Simulation summary

crystal; space group; system; theory; remark; E_surf [J m⁻²]; experiment
C14 TaCo2(10-10) surface; P63/mmc; film thickness 4.1 Å; PBEsol; -; 3.13; -
Si3GeC2(010) surface; Cc; film thickness 15.2 Å; PET-OMat-S (machine-learned potential); -; 1.32; -
MgZnO2; C2/m; (010) surface, 4.5 Å film; rigid-ion Morse (force field); -; 2.02; -
W2MoSi6(001) surface; C222; film thickness 13.3 Å; PBE; -; 1.98; -
Hg2ZnSeTe2; I-4m2; (100) surface, 9.0 Å film; LDA; doubtful: it includes the strain energy of another functional's geometry; 0.35; -
Li2HOI(001) surface; Pnma; film thickness 9.7 Å; PW91; doubtful: it includes the strain energy of another functional's geometry; 0.20; -
frohbergite (iron ditelluride); -; (010) face, film thickness 18.5 Å; WC; doubtful: it includes the strain energy of another functional's geometry; 1.08; -
fcc elemental silver(001) surface; -; film thickness 8.3 Å; PBE; -; 0.80; Ag (Fm-3m): mean surface energy = 1.14 J/m²